Calculated properties

Compound  Symmetry  System  Theory  Remark  Calculated energy band gap [eV]  measured
orthorhombic CdNdFrPo₃  Cmcm  -  DFT-HSE06  4f levels left out  1.52  -
trigonal BaGeIrO₆  P312  -  DFT-HSE06  -  1.65  -
monoclinic AgMoPO₄F₂  P2₁/c  -  r2SCAN+rVV10  -  0.54  -
LiLaRe2O6  R3  -  DFT-HSE06  -  2.48  -
tetragonal CdCu₂O₂  P4̄c2  -  DFT-HSE06  -  0.94  -
hexagonal WNF  P6₃cm  -  DFT-r2SCAN  without spin-orbit coupling  0.00  -
ZrTiO3  P21  -  r2SCAN+U  -  0.27  -
rhombohedral CdCN₂  R3̄m  -  DFT-HSE06  -  3.63  -
monoclinic B₂O₃  Cc  -  DFT-HSE06  -  9.78  B2O3 (phase not stated): band gap 9.0 eV
monoclinic Cd₃Tl₂Te₄  Pm  treated as non-magnetic  r2SCAN+rVV10  -  1.29  -
orthorhombic GaSiBO₅  Pnma  -  DFT-r2SCAN  -  5.78  -
Ga7Al4As11  P3m1  -  DFT-HSE06  -  1.61  -
orthorhombic Ni₄MgAs₃  Imm2  -  r2SCAN+rVV10  -  0.00  -
CaCO3  P63/mmc  -  DD-r2SCANH  -  8.03  -
orthorhombic InMg₂SbN₄  Pmn2₁  -  r2SCANh  -  2.22  -
monoclinic PdCoCrSrP₃  P2/c  -  DFT-r2SCAN  -  0.00  -